PBEsol run on hexagonal barium disilicide (P6/mmm), point defect V_Si⁰, 36-atom host supercell finished: density of states within about 0.4 eV of the Fermi level = 0.494 states/eV per atom
LDA run on rock-salt tin arsenide (Fm-3m), point defect P_As, sublattice concentration 1/16 finished: density of states within about 0.4 eV of the Fermi level = 0.340 states/eV per atom
LDA run on tetragonal WMoGeSi3 (P4mm), point defect Zn_Si (next to 4 Ge, 4 Mo, 1 Si and 1 W), 16.7% Zn-doped, under +2% (001) epitaxial strain finished: density of states within about 0.4 eV of the Fermi level = 0.377 states/eV per atom
vdW-DF2 run on rhombohedral Li2RhPtGa4 (R-3m), point defect Rh_Li⁰, 32-atom host supercell finished: density of states within about 0.4 eV of the Fermi level = 0.313 states/eV per atom
LAK run on B4N2AsP (P1), C substituting for N (site 1 of 2), 25% C finished: density of states within about 0.4 eV of the Fermi level = 0.057 states/eV per atom
LDA run on rhombohedral LaScH4 (R-3m), point defect V_H⁰ (4-fold site), 24-atom host supercell finished: density of states within about 0.4 eV of the Fermi level = 0.360 states/eV per atom
LDA run on theta-Al2Cu, point defect Ga_Al, sublattice concentration 1/16 finished: density of states within about 0.4 eV of the Fermi level = 0.349 states/eV per atom
r2SCAN run on W3ZrGeSi4 (Cm) finished: density of states within about 0.4 eV of the Fermi level = 0.177 states/eV per atom, energy of mixing from W3Ge2Si4 and W3Zr2Si4 in the C2/m structure = 6.978 meV/atom